| Formula | Space group | System | Method | Remark | Result | experiment |
|---|---|---|---|---|---|---|
| wurtzite zinc telluride | - | under 3 GPa | GGA-PBEsol | - | direction-averaged hole mass mh (harmonic mean) 0.242 m_0 | ZnTe (zincblende, F-43m) at ambient pressure: hole mass = 0.65 m_e (300 K) |
| zinc silicon nitride (ZnSiN2) | R3m | +1.5% (0001) biaxial strain | PBEsol+D3(BJ) | - | direction-averaged hole mass mh (harmonic mean) 0.516 m_0 | - |
| sodium indate (NaInO2) | R-3m | +1% [0001] uniaxial strain | PBEsol+D3(BJ) | doubtful | direction-averaged hole mass mh (harmonic mean) 1.389 m_0 | - |
| BN | F-43m | -2.4% uniaxial strain along [110] | WC | - | direction-averaged hole mass mh (harmonic mean) 0.537 m_0 | - |
| fluorite-type barium dichloride | - | under 2 GPa | PBEsol+D3 | - | direction-averaged hole mass mh (harmonic mean) 1.008 m_0 | - |
| LiO3Br | R3m | - | r²SCAN | - | direction-averaged hole mass mh (harmonic mean) 1.053 m_0 | - |
| MgZnO2 | P3m1 | +3% uniaxial strain along [0001] | GGA-PBEsol | doubtful | direction-averaged hole mass mh (harmonic mean) 0.750 m_0 | - |
| beta-SrCN2 | R-3m | -0.8% biaxial strain in the (0001) plane | LDA | - | direction-averaged hole mass mh (harmonic mean) 0.767 m_0; elastic strain energy 0.621 meV atom⁻¹; ⟨σ∥⟩ (tension positive) -0.773 GPa | - |